DFT results

Calculations on Ni-for-Sc substitution at the Σ3 (112)[1-10] STGB of L1₂-ordered Al3Sc (1.22 solutes per nm² of boundary) with r2SCAN yield a min. Ni-Al interatomic distance, d_min of 2.43 Å and a grain boundary expansion relative to the clean boundary, measured along the boundary normal of -0.17 Å.